{"formula": "amorphous SiO2 surface with an OH density of 4.1 nm⁻²", "case": "reaction O-H* + Ru(chd)(CO)3 → O-Ru(CO)3(chd·H)* (Ru(chd)(CO)3 = tricarbonyl(1,3-cyclohexadiene)ruthenium) at a full inhibitor layer of acetic acid (bound by AcOH + OH* → C2H3O2* + H2O; 3.4 per nm²), surface cell area 1.45 nm², p = 10 Pa", "xc": "transition-state theory on ωB97M-V//r2SCAN+rVV10", "remark": "not checked against measurements; one patch of a glass that a learned potential made; the product can fall back, so it assumes a further step that takes 1 s; the slab has a lower form; with estimated vibrations", "log10 of the net rate per site in s⁻¹ at 150 °C, ignoring competing reactions": -31.7, "log10 of the net rate per site in s⁻¹ at 250 °C, ignoring competing reactions": -28.0, "log10 of the net rate per site in s⁻¹ at 350 °C, ignoring competing reactions": -25.9}